First-principles data

amorphous InGaZnO4 (cooled at 3 K/ps), O atom (neighbours Ga at 1.81 Å (which has 4 O), Zn at 1.93 Å (4 O), Ga at 1.95 Å (4 O); 2.59 Å from the defect) at interstitial H (charge -1; as H on metal; nearest metals Ga at 1.6 Å, Zn at 2.0 Å, Zn at 2.4 Å, Ga at 3.1 Å and Zn at 3.1 Å) | LAK on r2SCAN geometries (remark: such values missed their lab check; a learned potential made the glass; usually not the lowest form at this charge) | oxygen-17 quadrupolar coupling C_Q: 3.31 MHz | η (EFG): 0.87